DFT results

r2SCAN+D3(BJ) gives 1T-PdSe2 [P-3m1] an E_f of -0.32 eV/atom.
LDA gives a two-dimensional crystal of Ga2SnI6 [R3] (4 layers) a conduction band minimum below the vacuum level of 4.09 eV.
TM gives CsBrF6 [R-3m] (remark: doubtful) an effective mass of electrons of 2.79 m₀.
PBEsol+D3(BJ) predicts that a Ga-for-In substitution (6-fold site) in In3S4 [I4_1/amd] (1 in 12) has a DOS within ~0.4 eV of EF of 0.312 states/eV per atom.
AM05 predicts that the V4MoPt5 (101) surface [P4/mmm] (10.6 Å film) has a DOS within ~0.2 eV of EF of 1.150 states/eV per atom, a spin polarization around the Fermi energy of 3.55 % and a maximum spin magnetic moment on a single atom of 1.113 Bohr magnetons.
r2SCAN-L predicts that Y2Pt3AlSi4 [P-4m2] has a DOS within ~0.4 eV of EF of 0.287 states/eV per atom.
rev-vdW-DF2 gives Pt5Se9Te [P3m1] a DOS within ~0.4 eV of EF of 0.274 states/eV per atom.
GGA-PBEsol gives an Ag-for-Pt substitution (site 2 of 4) in Ti2Pt9Pd [P4/mmm] (1 in 18) a DOS within ~0.4 eV of EF of 0.692 states/eV per atom.
HSE gives a slab model of the (110) surface of HfPtNiIn (about 9 Å thick) a theoretical bandgap energy of 0.00 eV.
r²SCAN gives a neutral Al self-interstitial in Ti2Al5 [I4/mmm] (35-atom cell) a greatest distance moved by any host atom of 1.012 angstrom.
MACE-MPA-0 (machine-learned potential) predicts that Sr6SeTe5 [C2/m] has a lowest Γ-point phonon frequency excluding acoustic modes (imaginary reported as negative) of 62.16 cm⁻¹.
GW (G₀W₀@r2SCAN) gives a Sr-for-Mg substitution in huanzalaite (MgWO4) (25% Sr) a theoretical widest band gap in the vicinity of the Fermi level of 5.480 eV and a theoretical E_LUMO − E_HOMO of 5.480 eV. Measurements on undoped MgWO4 (wolframite, P2/c) find a band gap of 4.06 eV (direct, optical absorption).
HSEsol gives the BaSnS3 (010) surface [Pnma] (3.9 Å film) a conduction band minimum below the vacuum level of 3.29 eV.
HSE predicts that Ta5Sb4 [I4/m] (remark: doubtful: it includes the strain energy of another functional's geometry) has an E_f of -0.28 eV/atom.
r²SCAN gives an Au-for-Pd substitution (site 3 of 4) in WPd9Zn2 [P4/mmm] (5.56% Au) a cell parameter a of 3.893 angstrom, a cell parameter along the c axis of 11.69 angstrom, a mean dopant–neighbour distance over the 12 closest atoms of 2.778 angstrom and a relative change in mean atomic volume of 0.667 %.
SCAN+rVV10 gives a neutral N self-interstitial in WMo3N2 [P-4m2] (24-atom cell) a DOS within ~0.4 eV of EF of 0.500 states/eV per atom.
LDA predicts that Ba2Te2Se3S [Amm2] has a theoretical bandgap energy of 0.00 eV.
HSEsol predicts that the NiIn3 (100) surface [P4_2/mnm] (6.8 Å film) has a DOS within ~0.2 eV of EF of 0.540 states/eV per atom.
r2SCAN+rVV10 gives the delta-Pd2Al3 (10-10) surface (14.6 Å film) an electron work function of 4.61 eV.
HSE predicts that neutral O in an interstitial position in GeSi5 [P-6m2] (48-atom cell) has a greatest distance moved by any host atom of 0.360 angstrom.
MACE-MPA-0 (machine-learned potential) gives the Ca3Zn2Si4 (010) surface [C2/m] (4.1 Å film) a specific surface energy of 0.89 J m⁻².
r²SCAN predicts that the Ru2CoAg (11-20) surface [P3m1] (6.7 Å film) (remark: doubtful) has an electron work function of 4.36 eV.
HSE predicts that BiCuO2 [C2/m] has a cell volume per atom of 17.2 A^3/atom.
SevenNet-0 (machine-learned potential) gives Ti2CoNi2Si4 [P3m1] a cell volume per atom of 13.8 A^3/atom.
LDA predicts that the (010) surface of NiBi3 [Pnma] (10.2 Å film) has a DOS within ~0.2 eV of EF of 0.382 states/eV per atom.
Stillinger-Weber (force field) gives ZnCdHg3S2Te3 [Pm] a B0 of 52 GPa.
PET-OMAD-S (machine-learned potential) predicts that Zr8Au4ZnHg3 [Immm] has a polycrystalline transverse sound velocity of 1.692 km s⁻¹ and a Debye temperature from elastic constants of 211.6 K.
r²SCAN gives AlB2PAs2 [Imm2] a mh* (harmonic average over directions) of 0.258 m₀.
GGA-PBEsol predicts that NaScP2O7 [C2] has an E_f of -2.71 eV/atom.
r²SCAN gives BaAg3In4 [P4/mmm] a DOS within ~0.4 eV of EF of 0.414 states/eV per atom.
r²SCAN gives the (11-20) surface of MnIr3 [P-6m2] (8.0 Å film) (remark: doubtful) an electron work function of 4.70 eV.
PBEsol+DMFT gives a neutral vacant Cr site in Zr2Ti2CrN5 [I4/mmm] (50-atom cell) a maximum dynamically screened moment of a d shell in the paramagnetic state of 2.603 Bohr magnetons and a largest equal-time local magnetic moment of any d shell of 2.889 Bohr magnetons.